[r2SCAN with HSE06's shift] amorphous Hf75Ta20La5 oxide (remark: a learned potential made the glass): theoretical Tauc band gap = 5.05 eV, refractive index n at λ = 633 nm = 2.093
[r2SCAN] amorphous germanium-arsenic-selenium-sulfur (6 at.% Ge, 9 at.% As, 72 at.% Se and 13 at.% S) (remark: a learned potential made the glass): ε_s = 8.14
[r2SCAN+rVV10] amorphous Zn18.1Ga11.1Sn8.2Si3.7O58.8 (remark: a learned potential made the glass): gravimetric density = 5.474 g/cm^3, elastic modulus (E) = 105 GPa, mean coordination of the cations = 4.67, avg. bond length = 1.958 Å, formation energy = -1.88 eV/atom
[r2SCAN] amorphous La16.7Nb12.3Ta4.3O66.7 (remark: a learned potential made the glass): ε_s = 23.3
[r2SCAN with HSE06's shift] amorphous Hf18.2La18.2O63.6 (remark: a learned potential made the glass): theoretical Tauc band gap = 5.41 eV, refractive index n at λ = 633 nm = 2.064
[r2SCAN with HSE06's shift] amorphous Si23.9Al15.9O37.3N22.9 (remark: a learned potential made the glass): theoretical Tauc band gap = 5.50 eV, refractive index n at λ = 633 nm = 1.764
[r2SCAN with HSE06's shift] amorphous germanium-tellurium-selenium (16 at.% Ge, 60 at.% Te and 24 at.% Se) (remark: a learned potential made the glass): refractive index n at λ = 1550 nm = 3.676
[r2SCAN with HSE06's shift] amorphous arsenic-antimony-phosphorus-tellurium (25 at.% As, 25 at.% Sb, 15 at.% P and 35 at.% Te) (remark: a learned potential made the glass): refractive index n at λ = 1550 nm = 4.993
[r2SCAN] amorphous W5TaB4 (remark: a learned potential made the glass): gravimetric density = 15.40 g/cm^3, mean number of nearest neighbours = 11.3, avg. bond length = 2.596 Å, formation energy = -0.0467 eV/atom
[a learned potential] amorphous Si20.1Ta11.3O68.6: specific mass = 3.914 g/cm^3, atom density = 63.52 atoms/nm³, average cation CN = 4.434
[r2SCAN+rVV10] amorphous SiC2.65N1.35 (density 3.070 g/cm³) (remark: a learned potential made the glass): elastic modulus (E) = 356 GPa, mean number of nearest neighbours = 3.40, avg. bond length = 1.601 Å, formation energy = -0.0427 eV/atom, pressure P = 11 GPa
[r2SCAN] amorphous Hf17Ti16.3O66.7 (remark: a learned potential made the glass): ε_s = 26.3
[r2SCAN] amorphous Al18.6Si17.9O63.6 (remark: a learned potential made the glass): ε_s = 6.16
[r2SCAN] amorphous Ni44Au31B18P7 (remark: a learned potential made the glass): gravimetric density = 11.94 g/cm^3, mean number of nearest neighbours = 10.8, avg. bond length = 2.517 Å, formation energy = -0.0290 eV/atom
[r2SCAN with HSE06's shift] amorphous Ge21Te29S25Se25 (remark: a learned potential made the glass): refractive index n at λ = 1550 nm = 2.804
[r2SCAN+rVV10] amorphous Bi27.8Ga9Pb4.1O59.2 (remark: a learned potential made the glass): gravimetric density = 7.714 g/cm^3, elastic modulus (E) = 42.1 GPa, mean coordination of the cations = 4.66, avg. bond length = 2.202 Å, formation energy = -1.42 eV/atom